Computed values

* B2 RhAl [Pm-3m], (111) top surface, current along [10-1], single crystal with fully diffuse surfaces: r2SCAN + a Boltzmann size-effect model (remark: not checked against measurements; its bulk resistivity comes from a calculation that missed its lab check) electrical resistivity at T = 295 K for a square cross-section interconnect line with 5 nm width 42.0 μΩ cm, electrical resistivity at T = 295 K for a square cross-section interconnect line with 10 nm width 24.1 μΩ cm, electrical resistivity at T = 295 K for a square cross-section interconnect line with 20 nm width 14.6 μΩ cm
* L10 CdPt, (110)-oriented single crystal, current in the (110) plane at 90° to [001], completely diffuse boundary scattering at the surfaces: r2SCAN + a Boltzmann size-effect model (remark: not checked against measurements; its bulk resistivity comes from a calculation that missed its lab check) electrical resistivity at T = 295 K for a square cross-section interconnect line with 5 nm width 30.6 μΩ cm, electrical resistivity at T = 295 K for a square cross-section interconnect line with 10 nm width 17.6 μΩ cm, electrical resistivity at T = 295 K for a square cross-section interconnect line with 20 nm width 11.0 μΩ cm
* yuanjiangite (SnAu), (11-20)-oriented single crystal, current direction [0001], completely diffuse boundary scattering at the surfaces: r2SCAN + a Boltzmann size-effect model (remark: not checked against measurements; its bulk resistivity comes from a calculation that missed its lab check) electrical resistivity at T = 295 K for a square cross-section interconnect line with 5 nm width 45.4 μΩ cm, electrical resistivity at T = 295 K for a square cross-section interconnect line with 10 nm width 29.3 μΩ cm, electrical resistivity at T = 295 K for a square cross-section interconnect line with 20 nm width 21.0 μΩ cm
* hexagonal close-packed titanium, no grain boundaries, completely diffuse surface scattering, orientation average: RPBE + a Boltzmann size-effect model (remark: not checked against measurements; the lattice has imaginary phonons at 295 K in one or more functionals) electrical resistivity at T = 295 K for a square cross-section interconnect line with 5 nm width 68.3 μΩ cm, electrical resistivity at T = 295 K for a square cross-section interconnect line with 10 nm width 56.2 μΩ cm, electrical resistivity at T = 295 K for a square cross-section interconnect line with 20 nm width 50.4 μΩ cm, electrical resistivity at T = 295 K for a square cross-section interconnect line with 50 nm width 47.1 μΩ cm
* hexagonal SrAg<sub>5</sub> intermetallic [P6/mmm, No. 191], no grain boundaries, completely diffuse surface scattering, orientation average: r2SCAN + a Boltzmann size-effect model (remark: not checked against measurements; its bulk resistivity comes from a calculation that missed its lab check) electrical resistivity at T = 295 K for a square cross-section interconnect line with 5 nm width 34.4 μΩ cm, electrical resistivity at T = 295 K for a square cross-section interconnect line with 10 nm width 21.3 μΩ cm, electrical resistivity at T = 295 K for a square cross-section interconnect line with 20 nm width 14.6 μΩ cm, electrical resistivity at T = 295 K for a square cross-section interconnect line with 50 nm width 10.6 μΩ cm
* cubic LiPtGa<sub>2</sub> intermetallic [Fm-3m, No. 225], (110)-oriented single crystal, current direction [1-10], completely diffuse boundary scattering at the surfaces: r2SCAN + a Boltzmann size-effect model (remark: not checked against measurements; its bulk resistivity comes from a calculation that missed its lab check) electrical resistivity at T = 295 K for a square cross-section interconnect line with 5 nm width 33.9 μΩ cm, electrical resistivity at T = 295 K for a square cross-section interconnect line with 10 nm width 21.7 μΩ cm, electrical resistivity at T = 295 K for a square cross-section interconnect line with 20 nm width 15.8 μΩ cm
* MoPt2 [Immm], (010) top surface, current along [100], single crystal with fully diffuse surfaces: PBEsol + a Boltzmann size-effect model (remark: not checked against measurements; its bulk resistivity comes from a calculation that missed its lab check; the lattice has imaginary phonons at 295 K in one or more functionals) electrical resistivity at T = 295 K for a square cross-section interconnect line with 5 nm width 15.5 μΩ cm, electrical resistivity at T = 295 K for a square cross-section interconnect line with 10 nm width 11.9 μΩ cm, electrical resistivity at T = 295 K for a square cross-section interconnect line with 20 nm width 10.1 μΩ cm
* hexagonal rhenium carbide (Re<sub>2</sub>C) [P6<sub>3</sub>/mmc, No. 194], no grain boundaries, completely diffuse surface scattering, orientation average: r2SCAN + a Boltzmann size-effect model (remark: not checked against measurements; its bulk resistivity comes from a calculation that missed its lab check) electrical resistivity at T = 295 K for a square cross-section interconnect line with 5 nm width 35.2 μΩ cm, electrical resistivity at T = 295 K for a square cross-section interconnect line with 10 nm width 21.9 μΩ cm, electrical resistivity at T = 295 K for a square cross-section interconnect line with 20 nm width 15.1 μΩ cm, electrical resistivity at T = 295 K for a square cross-section interconnect line with 50 nm width 11.2 μΩ cm
* β-molybdenum monoboride, (010)-oriented single crystal, current in the (010) plane at 90° to [001], completely diffuse boundary scattering at the surfaces: r2SCAN + a Boltzmann size-effect model (remark: not checked against measurements; its bulk resistivity comes from a calculation that missed its lab check) electrical resistivity at T = 295 K for a square cross-section interconnect line with 5 nm width 38.0 μΩ cm, electrical resistivity at T = 295 K for a square cross-section interconnect line with 10 nm width 26.8 μΩ cm, electrical resistivity at T = 295 K for a square cross-section interconnect line with 20 nm width 21.3 μΩ cm
* tetragonal tantalum boride (Ta<sub>3</sub>B<sub>2</sub>) [P4/mbm, No. 127], (111)-oriented single crystal, current in the (111) plane at 90° to [10-1], completely diffuse boundary scattering at the surfaces: r2SCAN + a Boltzmann size-effect model (remark: not checked against measurements; its bulk resistivity comes from a calculation that missed its lab check) electrical resistivity at T = 295 K for a square cross-section interconnect line with 5 nm width 48.3 μΩ cm, electrical resistivity at T = 295 K for a square cross-section interconnect line with 10 nm width 29.2 μΩ cm, electrical resistivity at T = 295 K for a square cross-section interconnect line with 20 nm width 19.5 μΩ cm
* WRh3 [P63/mmc], (0001) top surface, current along [11-20], single crystal with fully diffuse surfaces: r2SCAN + a Boltzmann size-effect model (remark: not checked against measurements; its bulk resistivity comes from a calculation that missed its lab check) electrical resistivity at T = 295 K for a square cross-section interconnect line with 5 nm width 46.4 μΩ cm, electrical resistivity at T = 295 K for a square cross-section interconnect line with 10 nm width 34.8 μΩ cm, electrical resistivity at T = 295 K for a square cross-section interconnect line with 20 nm width 28.8 μΩ cm
* hexagonal Laves phase Ru<sub>2</sub>Sc, (0001)-oriented single crystal, current direction [11-20], completely diffuse boundary scattering at the surfaces: r2SCAN + a Boltzmann size-effect model (remark: not checked against measurements; its bulk resistivity comes from a calculation that missed its lab check) electrical resistivity at T = 295 K for a square cross-section interconnect line with 5 nm width 99.0 μΩ cm, electrical resistivity at T = 295 K for a square cross-section interconnect line with 10 nm width 86.1 μΩ cm, electrical resistivity at T = 295 K for a square cross-section interconnect line with 20 nm width 79.9 μΩ cm
* B2 PdLu, (110)-oriented single crystal, current direction [001], completely diffuse boundary scattering at the surfaces: r2SCAN + a Boltzmann size-effect model (remark: not checked against measurements; its bulk resistivity comes from a calculation that missed its lab check) electrical resistivity at T = 295 K for a square cross-section interconnect line with 5 nm width 17.3 μΩ cm, electrical resistivity at T = 295 K for a square cross-section interconnect line with 10 nm width 12.8 μΩ cm, electrical resistivity at T = 295 K for a square cross-section interconnect line with 20 nm width 10.3 μΩ cm
* Pt2Mo-type VNi2 [Immm], (111) top surface, current in that plane and perpendicular to [1-10], single crystal with fully diffuse surfaces: r2SCAN + a Boltzmann size-effect model (remark: not checked against measurements; its bulk resistivity comes from a calculation that missed its lab check) electrical resistivity at T = 295 K for a square cross-section interconnect line with 5 nm width 97.4 μΩ cm, electrical resistivity at T = 295 K for a square cross-section interconnect line with 10 nm width 68.5 μΩ cm, electrical resistivity at T = 295 K for a square cross-section interconnect line with 20 nm width 54.1 μΩ cm
* PbTi<sub>2</sub>C MAX phase, no grain boundaries, completely diffuse surface scattering, orientation average: r2SCAN + a Boltzmann size-effect model (remark: not checked against measurements; its bulk resistivity comes from a calculation that missed its lab check) electrical resistivity at T = 295 K for a square cross-section interconnect line with 5 nm width 68.5 μΩ cm, electrical resistivity at T = 295 K for a square cross-section interconnect line with 10 nm width 48.0 μΩ cm, electrical resistivity at T = 295 K for a square cross-section interconnect line with 20 nm width 37.9 μΩ cm, electrical resistivity at T = 295 K for a square cross-section interconnect line with 50 nm width 32.2 μΩ cm
* orthorhombic vanadium boride (V<sub>2</sub>B<sub>3</sub>) [Cmcm, No. 63], (001)-oriented single crystal, current direction [100], completely diffuse boundary scattering at the surfaces: r2SCAN + a Boltzmann size-effect model (remark: not checked against measurements; its bulk resistivity comes from a calculation that missed its lab check) electrical resistivity at T = 295 K for a square cross-section interconnect line with 5 nm width 35.8 μΩ cm, electrical resistivity at T = 295 K for a square cross-section interconnect line with 10 nm width 24.0 μΩ cm, electrical resistivity at T = 295 K for a square cross-section interconnect line with 20 nm width 18.1 μΩ cm
* orthorhombic NbRh intermetallic [Pmma, No. 51], (110)-oriented single crystal, current direction [001], completely diffuse boundary scattering at the surfaces: PBEsol + a Boltzmann size-effect model (remark: not checked against measurements; its bulk resistivity comes from a calculation that missed its lab check; the lattice has imaginary phonons at 295 K in one or more functionals) electrical resistivity at T = 295 K for a square cross-section interconnect line with 5 nm width 36.4 μΩ cm, electrical resistivity at T = 295 K for a square cross-section interconnect line with 10 nm width 30.7 μΩ cm, electrical resistivity at T = 295 K for a square cross-section interconnect line with 20 nm width 28.0 μΩ cm
* cubic ScNi intermetallic [Pm-3m, No. 221], (110)-oriented single crystal, current in the (110) plane at 90° to [001], completely diffuse boundary scattering at the surfaces: r2SCAN + a Boltzmann size-effect model (remark: not checked against measurements; its bulk resistivity comes from a calculation that missed its lab check) electrical resistivity at T = 295 K for a square cross-section interconnect line with 5 nm width 23.3 μΩ cm, electrical resistivity at T = 295 K for a square cross-section interconnect line with 10 nm width 15.5 μΩ cm, electrical resistivity at T = 295 K for a square cross-section interconnect line with 20 nm width 11.6 μΩ cm
* tetragonal ZrNi<sub>2</sub>Al<sub>5</sub> intermetallic [I4/mmm, No. 139], (001)-oriented single crystal, current in the (001) plane at 90° to [100], completely diffuse boundary scattering at the surfaces: r2SCAN + a Boltzmann size-effect model (remark: not checked against measurements; its bulk resistivity comes from a calculation that missed its lab check) electrical resistivity at T = 295 K for a square cross-section interconnect line with 5 nm width 34.1 μΩ cm, electrical resistivity at T = 295 K for a square cross-section interconnect line with 10 nm width 22.6 μΩ cm, electrical resistivity at T = 295 K for a square cross-section interconnect line with 20 nm width 16.7 μΩ cm
* hexagonal lutetium nickel boride (LuNi<sub>4</sub>B) [P6/mmm, No. 191], (10-11)-oriented single crystal, current in the (10-11) plane at 90° to [-12-10], completely diffuse boundary scattering at the surfaces: r2SCAN + a Boltzmann size-effect model (remark: not checked against measurements; its bulk resistivity comes from a calculation that missed its lab check) electrical resistivity at T = 295 K for a square cross-section interconnect line with 5 nm width 41.4 μΩ cm, electrical resistivity at T = 295 K for a square cross-section interconnect line with 10 nm width 27.8 μΩ cm, electrical resistivity at T = 295 K for a square cross-section interconnect line with 20 nm width 20.9 μΩ cm
* L10 ZnPt, no grain boundaries, completely diffuse surface scattering, orientation average: PBEsol + a Boltzmann size-effect model (remark: not checked against measurements; its bulk resistivity comes from a calculation that missed its lab check) electrical resistivity at T = 295 K for a square cross-section interconnect line with 5 nm width 24.3 μΩ cm, electrical resistivity at T = 295 K for a square cross-section interconnect line with 10 nm width 13.9 μΩ cm, electrical resistivity at T = 295 K for a square cross-section interconnect line with 20 nm width 8.52 μΩ cm, electrical resistivity at T = 295 K for a square cross-section interconnect line with 50 nm width 5.22 μΩ cm
* hexagonal tungsten carbide, (10-11)-oriented single crystal, current direction [-12-10], completely diffuse boundary scattering at the surfaces: r2SCAN + a Boltzmann size-effect model (remark: not checked against measurements; its bulk resistivity comes from a calculation that missed its lab check) electrical resistivity at T = 295 K for a square cross-section interconnect line with 5 nm width 54.5 μΩ cm, electrical resistivity at T = 295 K for a square cross-section interconnect line with 10 nm width 34.6 μΩ cm, electrical resistivity at T = 295 K for a square cross-section interconnect line with 20 nm width 23.9 μΩ cm
* C54 TiGe2 [Fddd], (011) top surface, current in that plane and perpendicular to [100], single crystal with fully diffuse surfaces, with a the shortest axis and c the longest: r2SCAN + a Boltzmann size-effect model (remark: not checked against measurements; its bulk resistivity comes from a calculation that missed its lab check) electrical resistivity at T = 295 K for a square cross-section interconnect line with 5 nm width 52.5 μΩ cm, electrical resistivity at T = 295 K for a square cross-section interconnect line with 10 nm width 32.9 μΩ cm, electrical resistivity at T = 295 K for a square cross-section interconnect line with 20 nm width 23.1 μΩ cm
* cubic Au<sub>3</sub>Cd intermetallic [Pm-3m, No. 221], (111)-oriented single crystal, current in the (111) plane at 90° to [10-1], completely diffuse boundary scattering at the surfaces: r2SCAN + a Boltzmann size-effect model (remark: not checked against measurements; its bulk resistivity comes from a calculation that missed its lab check) electrical resistivity at T = 295 K for a square cross-section interconnect line with 5 nm width 24.0 μΩ cm, electrical resistivity at T = 295 K for a square cross-section interconnect line with 10 nm width 15.0 μΩ cm, electrical resistivity at T = 295 K for a square cross-section interconnect line with 20 nm width 10.5 μΩ cm
* CsCl-type LiAg [Pm-3m], (111) top surface, current along [10-1], single crystal with fully diffuse surfaces: r2SCAN + a Boltzmann size-effect model (remark: not checked against measurements; its bulk resistivity comes from a calculation that missed its lab check) electrical resistivity at T = 295 K for a square cross-section interconnect line with 5 nm width 31.2 μΩ cm, electrical resistivity at T = 295 K for a square cross-section interconnect line with 10 nm width 19.1 μΩ cm, electrical resistivity at T = 295 K for a square cross-section interconnect line with 20 nm width 13.1 μΩ cm
* L12 Pd<sub>3</sub>Sc [Pm-3m, No. 221], (001)-oriented single crystal, current direction [100], completely diffuse boundary scattering at the surfaces: r2SCAN + a Boltzmann size-effect model (remark: not checked against measurements; its bulk resistivity comes from a calculation that missed its lab check) electrical resistivity at T = 295 K for a square cross-section interconnect line with 5 nm width 27.0 μΩ cm, electrical resistivity at T = 295 K for a square cross-section interconnect line with 10 nm width 19.0 μΩ cm, electrical resistivity at T = 295 K for a square cross-section interconnect line with 20 nm width 14.9 μΩ cm
* tetragonal YAu<sub>2</sub> intermetallic [I4/mmm, No. 139], (111)-oriented single crystal, current direction [1-10], completely diffuse boundary scattering at the surfaces: r2SCAN + a Boltzmann size-effect model (remark: not checked against measurements; its bulk resistivity comes from a calculation that missed its lab check) electrical resistivity at T = 295 K for a square cross-section interconnect line with 5 nm width 47.8 μΩ cm, electrical resistivity at T = 295 K for a square cross-section interconnect line with 10 nm width 29.6 μΩ cm, electrical resistivity at T = 295 K for a square cross-section interconnect line with 20 nm width 20.5 μΩ cm
* MgPd5P [P4/mmm], (110) top surface, current along [1-10], single crystal with fully diffuse surfaces: r2SCAN + a Boltzmann size-effect model (remark: not checked against measurements; its bulk resistivity comes from a calculation that missed its lab check) electrical resistivity at T = 295 K for a square cross-section interconnect line with 5 nm width 54.5 μΩ cm, electrical resistivity at T = 295 K for a square cross-section interconnect line with 10 nm width 33.9 μΩ cm, electrical resistivity at T = 295 K for a square cross-section interconnect line with 20 nm width 23.0 μΩ cm
* orthorhombic palladium boride (Pd<sub>2</sub>B) [Pnnm, No. 58], no grain boundaries, completely diffuse surface scattering, orientation average: r2SCAN + spin-orbit coupling + a Boltzmann size-effect model (remark: not checked against measurements; its bulk resistivity comes from a calculation that missed its lab check) electrical resistivity at T = 295 K for a square cross-section interconnect line with 5 nm width 44.5 μΩ cm, electrical resistivity at T = 295 K for a square cross-section interconnect line with 10 nm width 28.9 μΩ cm, electrical resistivity at T = 295 K for a square cross-section interconnect line with 20 nm width 21.0 μΩ cm, electrical resistivity at T = 295 K for a square cross-section interconnect line with 50 nm width 16.4 μΩ cm
* MnP-type palladium monosilicide [Pnma, No. 62], (101)-oriented single crystal, current in the (101) plane at 90° to [010], completely diffuse boundary scattering at the surfaces: r2SCAN + a Boltzmann size-effect model (remark: not checked against measurements; its bulk resistivity comes from a calculation that missed its lab check) electrical resistivity at T = 295 K for a square cross-section interconnect line with 5 nm width 47.2 μΩ cm, electrical resistivity at T = 295 K for a square cross-section interconnect line with 10 nm width 30.3 μΩ cm, electrical resistivity at T = 295 K for a square cross-section interconnect line with 20 nm width 21.8 μΩ cm
* hexagonal Au<sub>2</sub>InGa<sub>2</sub> intermetallic [P6<sub>3</sub>/mmc, No. 194], (11-20)-oriented single crystal, current in the (11-20) plane at 90° to [1-100], completely diffuse boundary scattering at the surfaces: r2SCAN + a Boltzmann size-effect model (remark: not checked against measurements; its bulk resistivity comes from a calculation that missed its lab check) electrical resistivity at T = 295 K for a square cross-section interconnect line with 5 nm width 77.2 μΩ cm, electrical resistivity at T = 295 K for a square cross-section interconnect line with 10 nm width 48.4 μΩ cm, electrical resistivity at T = 295 K for a square cross-section interconnect line with 20 nm width 33.9 μΩ cm
* hcp Ru [P63/mmc], averaged over orientations, single crystal with fully diffuse surfaces: RPBE + a Boltzmann size-effect model (remark: not checked against measurements) electrical resistivity at T = 295 K for a square cross-section interconnect line with 5 nm width 17.0 μΩ cm, electrical resistivity at T = 295 K for a square cross-section interconnect line with 10 nm width 12.0 μΩ cm, electrical resistivity at T = 295 K for a square cross-section interconnect line with 20 nm width 9.46 μΩ cm, electrical resistivity at T = 295 K for a square cross-section interconnect line with 50 nm width 7.97 μΩ cm